Q: What does RPBE ΔSCF on r²SCAN+rVV10 geometries give for a surface Cu atom (bonded to 8 Cu, and to 2 O of the adsorbate; 0.1 Å above the adsorbate-free surface's top heavy atom; one of 2 alike) beside reacted O3 (split into O (on Cu) and O2 (on Cu)) on bare Cu(100) surface (0.99 nm⁻² coverage) (remark: other products may be lower)?
A: The binding energy of the Cu 2p3/2 photoemission line (zero at the Fermi level, calibrated using one measured line) is 932.05 eV and the ΔE_B(Cu 2p3/2) relative to the substrate line is -0.76 eV.